With HISS+SOC, we obtain for MgBaOPo (P6$_3$mc) (+2% biaxial strain parallel to (0001)) a cell volume per atom of 29.1 Å³/atom.
Calculations on the Sc-Ag-Ni-Sn compound ScAgNiSn (F$\bar{4}$3m) with HSE06 hybrid DFT yield a formation energy from the elements of -0.43 eV per atom.
With DFT (PBEsol), we obtain for Ge$_2$SSe$_3$ (C2) a cell volume per atom of 26.1 Å³/atom.
With DFT (PBEsol), we obtain for ScHf3O2S2 (P3m1) a bulk modulus of 176 GPa.
With rVV10, we obtain for AsP (P$\bar{3}$m1) (under 2 GPa) a lowest zone-center optical phonon frequency (negative if imaginary) of 44.88 cm-1.
Calculations on InScTe (indium scandium telluride) (P4/nmm) with HSE06 hybrid DFT yield an electronic DOS in a window of about ±0.4 eV centered on the Fermi energy of 0.503 states/eV per atom.
With r2SCAN meta-GGA, we obtain for the Au-Pb-Bi compound AuPbBi (P3m1) (remark: doubtful: it relaxed to a cell whose proportions differ from the given one's by over 8%) a bulk modulus of 23 GPa.
Calculations on the In-Sn compound InSn (P4/mmm) (+1% uniaxial deformation along [100]) with r2SCAN meta-GGA (remark: doubtful: the k-mesh, or the interpolation on it, may be too coarse) yield a cell volume per atom of 27.0 Å³/atom.
With AM05, we obtain for La6IrO12 (R-3) (+2.4% uniaxial strain along [0001]) a largest local spin magnetic moment μ$_{spin}$ of 1.523 Bohr magnetons.
With optB88-vdW, we obtain for Pd$_4$Sr$_4$Sb$_3$As (Imm2) a formation energy from the elements of -0.85 eV per atom.
With DFT (PBEsol), we obtain for ZrCaGeO$_5$ (C2/c) an electron effective mass of 0.49 m0.
With DFT (PBEsol), we obtain for AsSO$_3$F (P2$_1$/m) a hole effective mass (harmonic mean over directions) of 1.611 m0.